First-principles data

Calculations on Cu2HgSnSeS3 [Cm, no. 8] (at 300 K) with r²SCAN yield a cubic anharmonic force as a percentage of the harmonic force at classical thermal displacements of 24, a percentage of the inverse lifetime of heat-carrying phonons due to four-phonon collisions of 27 and a percentage contribution of tunneling to thermal conductivity of 5.

With r²SCAN, we obtain for Ba2Cu(AsO4)2 [C2/m, no. 12] (at 300 K) a cubic anharmonic force as a percentage of the harmonic force at classical thermal displacements of 17, a percentage of the inverse lifetime of heat-carrying phonons due to four-phonon collisions of 16 and a percentage contribution of tunneling to thermal conductivity of 9.

Calculations on BaMg(SO4)2 [R-3, no. 148] (at 600 K) with r²SCAN yield a cubic anharmonic force as a percentage of the harmonic force at classical thermal displacements of 18, a percentage of the inverse lifetime of heat-carrying phonons due to four-phonon collisions of 19 and a percentage contribution of tunneling to thermal conductivity of 28.

Calculations on ZnBeS2 [P3m1, no. 156] (at 600 K) with r²SCAN yield a cubic anharmonic force as a percentage of the harmonic force at classical thermal displacements of 24, a percentage of the inverse lifetime of heat-carrying phonons due to four-phonon collisions of 15 and a percentage contribution of tunneling to thermal conductivity of 1.

With r²SCAN, we obtain for cesium hexafluoroplatinate(IV) [P-3m1, no. 164] (at 300 K) a cubic anharmonic force as a percentage of the harmonic force at classical thermal displacements of 19, a percentage of the inverse lifetime of heat-carrying phonons due to four-phonon collisions of 22 and a percentage contribution of tunneling to thermal conductivity of 17.

Calculations on Cd2SnGeAs4 [I-4] (at 600 K) with r2SCAN+rVV10 yield a cubic anharmonic force as a percentage of the harmonic force at classical thermal displacements of 26, a percentage of the inverse lifetime of heat-carrying phonons due to four-phonon collisions of 28 and a percentage contribution of tunneling to thermal conductivity of 4.

Calculations on SrZr(BO3)2 [R-3] (at 300 K) with r²SCAN yield a cubic anharmonic force as a percentage of the harmonic force at classical thermal displacements of 14, a percentage of the inverse lifetime of heat-carrying phonons due to four-phonon collisions of 9 and a percentage contribution of tunneling to thermal conductivity of 6.

With r²SCAN, we obtain for NaCaAsO4 [Pnma, no. 62] (at 300 K) a cubic anharmonic force as a percentage of the harmonic force at classical thermal displacements of 16, a percentage of the inverse lifetime of heat-carrying phonons due to four-phonon collisions of 7 and a percentage contribution of tunneling to thermal conductivity of 10.